Computed values

Calculations on monoclinic Cd₂TeS (space group No. 8) with PET-OMat-S (machine-learned potential) yield an average volume per atom of 30.9 Å3/atom. With HSEsol, we obtain for trigonal GeGaSb₃Te₇ (space group No. 156) a theoretical band gap of 0.00 eV. With GGA-PBEsol, we obtain for tetragonal LiInCl₂ (space group No. 123) (remark: without LO-TO splitting) a highest Γ-point phonon frequency of 219 cm⁻¹. With r²SCAN, we obtain for tetragonal PbZn₂PSb (space group No. 99) (under 3 GPa pressure) a volumetric strain of -5.886 %.